With hybrid DFT (HSE06), we obtain for C on the La site in A-type La2O3 (overall spin moment 0 μB when the defect charge is +1, 1 μB when it is 0) (remark: one charge is never the lowest (negative U); such values missed their lab check) a Franck–Condon relaxation energy in charge state +1 after a vertical transition from charge state 0 of 1.10 eV, a Huang–Rhys factor S for relaxation in charge state +1 from the geometry of charge state 0 of 38, a 1D effective phonon energy ħΩ, charge +1, +1/0 CCD of 24 meV and a 1D effective phonon energy ħΩ, charge 0, +1/0 CCD of 24 meV.
Calculations on an O atom (bonded to 3 Ga; 3.56 Å from the defect) at interstitial H (charge +1; as a hydroxyl; nearest metals Ga at 2.3 Å, Ga at 2.5 Å, Ga at 2.6 Å, Ga at 3.0 Å and Ga at 3.2 Å) in amorphous indium-gallium oxide (1:5 In:Ga) with DFT (r2SCAN) (remark: not checked against measurements; a learned potential made the glass; without the cell's charged background, about 0.2 eV higher per unit of positive charge; with the core hole its sign may differ) yield an O 1s binding energy shift in the initial-state approximation, relative to the O mean in the pristine film of 0.60 eV and an O 1s binding energy shift without final-state effects, relative to the same atom in the absence of the defect of 0.32 eV.